DFT results

Crystal & Symmetry & System & Method & Remark & E − E(P21/m order, 40% unlike pairs) [meV per atom] \\
\hline
SnHfO4 & P2_1/m & P21/m order with 60% unlike pairs & PBE & doubtful: it includes the strain energy of another functional's geometry & 9.188 \\